First-principles data

compound & case & functional & remark & energy change on segregation from the most stable site in bulk CoSi2 (negative for binding) [eV] \\
\hline
O at an interstitial site of the asymmetric (1 -5 5)/(-7 -1 1) grain boundary (Σ17, 61.9°) in fluorite CoSi2 & site ranked 2 of 77 by stability with a machine-learned interatomic potential (1 = most stable), 0.99 solute atoms/nm² & GGA-PBEsol & not checked against measurements; may depend on the cell's size & -1.17 \\